Simulation summary

HSE06 on r2SCAN geometries gives an O atom (of a hydroxyl; neighbours Ga at 1.96 Å (which has 6 O), Zn at 2.01 Å (4 O), Ga at 2.13 Å (5 O); H at 0.983 Å; 0.98 Å from the defect) at interstitial H (charge -1; as a hydroxyl; nearest metals Zn at 2.4 Å, Ga at 2.4 Å, Ga at 2.4 Å, Ga at 2.5 Å and Ga at 2.7 Å) in In-Ga-Zn oxide (amorphous, 1:4:1 metal atomic ratio) (remark: such values missed their lab check; a learned potential made the glass; metals trap two of the electrons, and in HSE06 such forms are almost never as stable as charge +1; includes a lasting rearrangement of the glass) a ¹⁷O NMR quadrupolar coupling parameter C_Q of -4.54 MHz and a η (EFG) of 0.05. LAK on r2SCAN geometries predicts that a Zn atom (bonded to 4 O; 3.55 Å from the defect) at an O vacancy with one H 2.8 Å away (charge -1; as H on metal; the missing O was bonded to 2 Ga and 1 Zn; the metals nearest to the vacant site are Ga at 1.5 Å, Ga at 1.5 Å, Zn at 2.6 Å, Ga at 3.5 Å and Zn at 3.5 Å) in amorphous Ga-Zn mixed oxide with a molar Ga-to-Zn ratio of 2:1 (remark: such values missed their lab check; a learned potential made the glass; metals trap two of the electrons) has a QCC C_Q for Zn-67 of 7.7 MHz. PBE0-D3(BJ)//ωB97X-D3(BJ) predicts that an intermediate in the gas-phase ligand-exchange reaction WBr5 + Al(CH3)2Cl → WBr4Cl + Al(CH3)2Br (2S+1 = 2, both reacting bonds (old and new) present) (remark: not checked against measurements; strong spin-orbit coupling is left out) has a H_rel (298 K, separated reactants as zero) of -98.4 kJ/mol. r2SCAN+rVV10 gives the removal of one surface atom as RuI4(g) on initially clean Ru(10-10) after adsorption of 13.1 I atoms per nm² (0.92 nm² supercell) (remark: not checked against measurements; a rebuilt layer, which a real surface needn't reach; an upper bound; its electronic state is in doubt; r2SCAN+rVV10's magnetism here may be an artefact) an energy required for removal at the least strongly held site found, any ligands being taken from the surface of 1.22 eV. rev-vdW-DF2 gives NiCp(NO) adsorbed on Si-terminated NiSi2(111) precovered with 5.2 I per nm² (1.15 nm² cell) (remark: an adsorbed state may be short-lived) a sum of net atomic Bader charges over the adsorbate of -0.98 e, an adsorption-induced work function change of -0.33 eV and a highest harmonic wavenumber of the adsorbate of 3169 1/cm. r2SCAN+rVV10//rev-vdW-DF2 predicts that the reaction Si3H8* → SiH3SiH2SiH2* + H* on Si-terminated C54-TiSi2(111) precovered with 3.7 N(CH3)2 per nm² (1.36 nm² cell) (remark: not checked against measurements; an adsorbed state may be short-lived; it may split as it lands; the layer rearranges into a higher form than its reference, and a lower one may exist) has a reaction energy at infinite separation of the adsorbed species of -0.17 eV. r2SCAN ΔSCF on r2SCAN+rVV10 geometries predicts that a surface Hf atom (bonded to 6 O; 1.5 Å below the adsorbate-free surface's top heavy atom) beside the adsorbed product of the step O-H* + (O)2Hf(NEtMe)2* → (O)3Hf(NEtMe)* + HNEtMe (earlier: Hf(NEtMe)4 binds at O-H and loses NEtMe as HNEtMe, then the grafted group loses NEtMe as HNEtMe to another O-H) on hydroxylated monoclinic HfO2(001) surface (7.6 bridging OH/nm²) (adsorbed at a surface density of 0.95 × 10¹⁴ per cm²) (remark: its lab check passed, but had no case like this; the product may have lower forms; less sure for a transition metal in a compound) has a Hf 4f7/2 core-level shift with respect to the substrate line of -0.45 eV, an initial-state contribution to the substrate-referenced hafnium 4f7/2 binding-energy shift of -0.66 eV and a final-state term of ΔE_B(Hf 4f7/2) relative to the substrate peak of 0.21 eV. LAK on r2SCAN geometries predicts that a Zn atom (bonded to 4 O; 3.73 Å from the defect) at an O vacancy with one H 3.9 Å away (charge -1; as H on metal; the missing O was bonded to 1 Ga and 3 Zn; the metals nearest to the vacant site are Zn at 1.5 Å, Zn at 1.6 Å, Zn at 1.8 Å, Zn at 2.0 Å and Zn at 3.3 Å) in amorphous Ga-Zn mixed oxide with a molar Ga-to-Zn ratio of 1:2 (remark: such values missed their lab check; a learned potential made the glass; metals trap two of the electrons, and in HSE06 such forms are almost never as stable as charge +1) has a QCC C_Q for Zn-67 of 12.2 MHz. r2SCAN predicts that an O atom (bonded to 2 In and 1 Ga; 2.95 Å from the defect) at an O vacancy (charge 0; the missing O was bonded to 1 In and 2 Ga; nearest metals Ga at 1.5 Å, In at 1.5 Å, Ga at 2.5 Å, Ga at 3.3 Å and In at 3.4 Å) in amorphous In-Ga mixed oxide with a molar In-to-Ga ratio of 1:2 (remark: such values missed their lab check; a learned potential made the glass) has a ¹⁷O NMR quadrupolar coupling parameter C_Q of 5.39 MHz and a η (EFG) of 0.30. rev-vdW-DF2 gives Cl transfer to the surface (Al(CH3)2Cl* → Al(CH3)2* + Cl*) on the Al-terminated Al3Ta(110) slab with a preadsorbed F layer of 15.1 atoms nm⁻² (supercell area of 1.4 nm²) (remark: the layer has a lower arrangement that the search missed; the surface itself rearranges; counts from the reactant's rearranged layer; the search may have missed a lower arrangement of the layer; may include a further rebuilding of the surface) an Al–Cl distance in the transition state, breaking bond of 2.75 angstrom, a transition-state imaginary-mode wavenumber with immobile slab atoms, sign dropped of 61 1/cm, a net Bader charge of the adsorbate at the transition state of 0.13 e and a zero-point vibrational energy correction to the forward reaction barrier of -0.01 eV. r2SCAN predicts that an O atom (bonded to 3 Ga; 3.20 Å from the defect) at an O vacancy holding two H (charge +2; as one H on metal and a hydroxyl; the missing O was bonded to 3 Ga; nearest metals Ga at 1.8 Å, Ga at 1.9 Å, Ga at 2.3 Å, Ga at 3.0 Å and Ga at 3.7 Å) in Ga2O3 in the amorphous phase (remark: such values missed their lab check; a learned potential made the glass) has a ¹⁷O NMR quadrupolar coupling parameter C_Q of 4.76 MHz and a η (EFG) of 0.81. r2SCAN with HSE06 band edges + a polaron self-interaction correction gives gadolinium incorporated on the scandium sublattice in Al7N8Sc in Cm (ordered alloy) (remark: the host's gap may be too narrow; 4f levels left out) a (+/0) charge transition level above the VBM of 0.89 eV and a (+/0) charge transition level below the CBM of 4.46 eV. r2SCAN+rVV10 predicts that ZB Zn0.67Mg0.33O containing lanthanum dopants on 12.5% of cation sites and compensating cation vacancies at a site fraction of 6.25% (fully relaxed Zn23Mg16La6O48 supercell, one special quasi-random structure) has a volume per cation of 24.59 Å3. rev-vdW-DF2 gives the band of the Si-Cl stretch of Cl bonded to Si (one mode per cell) at the reacting site after the step Si-H* + HfCl4 → Si-Cl* + HfHCl3 on Si(100)-(2×1)-H phase with all dimers doubly occupied as H–Si–Si–H (1.2 nm² surface cell) (remark: the product may have lower forms) a d_avg of the bonds involved in the stretching mode of 2.102 angstrom. PBEsol predicts that Ba,W-codoped polar orthorhombic HfO2 (Pca2₁) with 3.12% Ba and 3.12% W on the cation sites (fully relaxed at zero stress, one Hf30BaWO64 special quasirandom structure, uniform switching path that exchanges the polar and spacer layers) (remark: not checked against measurements) has a ferroelectric switching energy barrier of 60.8 meV per formula unit, an energy difference between the reversed and initial states at fixed dopant positions of 0.9 meV per formula unit and a P_s along c (ΔP/2) of 53.0 μC/cm2. r2SCAN-D4/SMD//B3LYP-D4 predicts that OH⁻ attack on an Al(NH2)2(NH3)-NHAl(NH2)2(NH3) cluster representing AlN with Al–N bond rupture in aqueous medium (3 extra explicit H2O, [etchant] = 1 M, hydrolysis pathway) (remark: this method missed its lab check; includes the metal's uptake of water; the metal may hold too few waters; forms with a further bridge, which can be much lower, were left out) has a transition-state Gibbs energy with respect to the separated reactants (Al–N scission, 25 °C) of -94.7 kJ/mol and a Gibbs free energy change from the separated reactants to the product complex at 25 °C of -131.8 kJ/mol. r2SCAN gives an O atom (bonded to 3 In and 1 Zn; 3.53 Å from the defect) at an O vacancy holding two H (charge +2; as one H on metal and a hydroxyl; the missing O was bonded to 3 In and 1 Zn; nearest metals Zn at 1.7 Å, In at 2.0 Å, In at 2.6 Å, In at 3.0 Å and In at 3.6 Å) in amorphous In-Zn mixed oxide with a molar In-to-Zn ratio of 1:3 (remark: not checked against measurements; a learned potential made the glass; without the cell's charged background, about 0.2 eV higher per unit of positive charge; with the core hole its sign may differ) an initial-state O 1s core-level binding energy shift relative to the O average in the defect-free film of 0.04 eV and a change in the atom's initial-state O 1s binding energy on introducing the defect of -0.05 eV. RPBE ΔSCF on r2SCAN+rVV10 geometries predicts that an S atom (bonded to 2 O, and to Ti of the surface) of intact adsorbed SO2 on bare TiN (100) substrate (adsorbed at a surface density of 0.86 × 10¹⁴ per cm²) (remark: not checked against measurements) has a work-function-corrected S 2p3/2 binding energy shift vs. S with 2 bonded O neighbours in SO2 vapour (Φ of the adsorbate-free surface added) of -7.35 eV. HSE06 on r2SCAN geometries gives Ge on Al's site at the Sb core of the 30° Shockley partial in AlSb in F-43m (Burgers vector 1/6⟨112⟩, line along ⟨110⟩, glide plane (111), core structure: glide set, with its core atoms paired along the line, one defect per 17.5 Å of line) (remark: not checked against measurements; includes the potential of a charged line, which depends on the cell) a charge transition level ε(+1/-1) at the dislocation core, relative to the bulk VBM of 0.79 eV. r2SCAN predicts that Os migration by the vacancy mechanism in V2N in P-31m (on V's site, paired with a vacancy of V, rich limits set by the pure elements or spontaneous vacancies, ignoring other compounds) (remark: this method missed its lab check; diffusion in real samples may be far faster) has an activation energy of diffusion with equilibrium vacancies, V-rich of 5.17 eV and an activation energy of diffusion with equilibrium vacancies, N-rich of 3.53 eV. LAK + defect scattering theory gives Cl on Si's site near Si on Hf's site in HfSi2 in Cmcm (remark: not checked against measurements) a direction-averaged residual resistivity per atomic percent in the dilute limit of 47.8 μΩ cm per at.%. LDA gives an antiparallel bilayer of Bi2SeTe2 sliding from AbCaB CbAcB to AbCaB AcBaC stacking (stacking written from the bottom layer up, anion sites capitalized) (remark: not checked against measurements; the LDA lacks long-range dispersion) a binding energy between the layers of 16.37 meV/Å^2. PBEsol on HSE06 geometries gives nitrogen incorporated on the oxygen sublattice next to aluminum incorporated on the lanthanum sublattice in A-La2O3 (charge +2, spin 1/2, on the O site with 4 La at a mean 2.39 Å, about C1 symmetry, nucleus: La with 6 O at 2.31 to 2.70 Å and 1 N at 2.65 Å, 2.65 Å from the atom with the most spin) (remark: the isotropic part lacks core polarization) a ¹³⁹La isotropic hyperfine coupling constant of -4.47 MHz and an anisotropic ¹³⁹La hyperfine coupling constant b (A∥ = a + 2b) of 3.88 MHz. HISS + one-dimensional multiphonon theory with HSE06 coupling gives an oxygen monovacancy next to germanium incorporated on the aluminum sublattice in alpha-Al2O3 in R-3c (spin magnetic moments of 0 and 1 μB in charge states +1 and 0, respectively) (remark: other routes probably dominate; depends on where the coupling is taken; such values missed their lab check badly, and real capture can be far faster) a direct multiphonon-emission cross section for conduction-band electron capture at 300 K, q = +1 of 3.6e-17 cm².